DFT results

formula; symmetry; system; theory; remark; substitution energy [eV]
Ba5SnGe2; Fmmm; Rb dopant on a Ba site (14-fold site), 1 of 20 replaced; DFT-r2SCAN; -; 0.74
L12 PtNi3; -; Rh dopant on a Pt site, 1 of 8 replaced; AM05; doubtful: it includes the strain energy of another functional's geometry; 0.44
LaPd8In2; P-1; Ni substituting for Pd (site 4 of 4), 1 in 24; DFT-PBEsol; -; 0.86
TiS; P63/mmc; Sn substituting for Ti, 1 in 18; DFT-PBEsol; -; 5.01
Bi4As2Se3; P-3m1; Ge dopant on an As site, 1 of 8 replaced; optB88-vdW; doubtful: it includes the strain energy of another functional's geometry; 0.96
GaAlNP; Cm; Te dopant on a P site (site 2 of 3), 1 of 9 replaced; r2SCAN+D3(BJ)-ATM; -; 2.42
Ga3Al3P5Sb; Cm; Mg dopant on an Al site (site 1 of 3), 1 of 9 replaced; DFT-PBEsol; doubtful: it relaxed to a cell whose proportions differ from the given one's by over 8%; 0.59
WCl4; C2/m; Te substituting for Cl (site 1 of 3), 1 in 24; DFT (LDA); doubtful: it includes the strain energy of another functional's geometry; 1.48
Zr2N2Se; P63/mmc; P dopant on a N site, 1 of 16 replaced; MS-PBEl; doubtful: it includes the strain energy of another functional's geometry; 3.64
Sr3ScTi2O9; P-3m1; Zr dopant on a Sr site (site 2 of 2), 1 of 6 replaced; BEEF-vdW; -; -1.76
NbRu2Al; Fm-3m; Li substituting for Nb, 1 in 8; DFT-PBEsol; -; 2.38
V3Pd2; I4/mmm; Ta substituting for V (13-fold site), 1 in 15; DFT-HSE06; -; -0.10
Sc5SnBi4; I4/m; As dopant on a Bi site, 1 of 12 replaced; DFT-HSE06; -; -1.19
V7Rh; I4/mmm; Cr dopant on a vanadium site (next to 1 Rh and 13 V), 1 of 28 replaced; DFT-PBEsol; -; -0.02
A15 niobium-tin; -; Zr dopant on a Nb site, 1 of 24 replaced; DFT-HSE06; doubtful: the cells may differ in a second way, such as a distortion that only some of them made, so their differences needn't come from the stated change; -0.01
In4Ga2PAs5; C2; Sn dopant on an In site (next to 3 As and 1 P), 1 of 12 replaced; SevenNet-0 (machine-learned potential); -; 0.39